LuGa(BO3)2 [R-3] was studied in DFT (r2SCAN), where its atomic volume equals 9.8 Å³ per atom.
An As-on-Si substitution in MgCdSi2P4 [I-4, #82] was studied in the study of a defect (r²SCAN, along one configuration coordinate), where its defect luminescence FWHM at 300 K equals 0.27 eV and its Huang–Rhys parameter S of the defect center equals 5.8.
Within r²SCAN+rVV10, Sr6Ge2O [P21/c] is found to have an elastic shear modulus of 21 GPa and a Young's modulus of 50 GPa.
Within r²SCAN+rVV10, Hf10In3Sb3 [P-62m, #189] is found to have a magnetic moment of 0.00 μ_B/atom.